Simulation summary

| Formula | Symmetry | Method | Remark | Highest Γ-point phonon frequency [cm^-1] |
|---|---|---|---|---|
| La-Ru-Sn compound LaRuSn3 | No. 107 | PBEsol | without LO-TO splitting | 254 |